{"compound": "nitrided SiO₂ layer on (001)-oriented Si", "system": "Si atom (bonded to 1 O at 1.68 Å and 2 Si at 2.40 Å; 2.5 Å from the defect's centre; 1.3 Å into the Si from the interface) at a regular Si-Si bond with added F (charge -1; 1.2 Å into the Si from the interface) in a stack", "method": "PBEsol ΔSCF on HSE06 geometries", "remark": "atoms' shifts narrowly missed their lab check; one small model of the interface; atoms move off their sites; the frozen core made Si's shifts 12% too large in test molecules", "ΔEB(Si 2p) relative to the same atom in the defect-free system [eV]": -0.97, "initial-state part of the defect-induced Si 2p BE shift (same atom, with vs. without the defect) [eV]": -0.86, "final-state contribution to the Si 2p core-level shift relative to the same atom without the defect [eV]": -0.11}
{"compound": "Si (elemental silicon)", "system": "Zn(Si)-Sb(Si) associate, charge -1, atom: Si with 1 Zn at 2.32 Å and 3 Si at 2.33 to 2.34 Å, 2.3 Å from the defect", "method": "HSE06 ΔSCF on r²SCAN geometries", "remark": "such values missed their lab check; one k-point can split like atoms by about 0.3 eV; the frozen core may make Si's shifts 10 to 20% too large", "Si 2p core-level binding energy shift from the defect-free crystal [eV]": -1.03}
{"compound": "SiO₂ on (112̄0) 4H-SiC", "system": "Si atom (bonded to 4 O at 1.58 to 1.62 Å; 3.8 Å from the defect's centre; 3.3 Å into the amorphous SiO2 from the interface) at interstitial C (charge +2; 3.9 Å into the amorphous SiO2 from the interface) in a stack", "method": "HSE06 ΔSCF", "remark": "atoms' shifts narrowly missed their lab check; one small model of the interface; includes a wider rearrangement of the stack; not converged with the cell's size; the frozen core made Si's shifts 12% too large in test molecules; includes this model's interface dipole", "Si 2p core-level shift relative to the mean binding energy inside defect-free 4H-SiC [eV]": 2.59}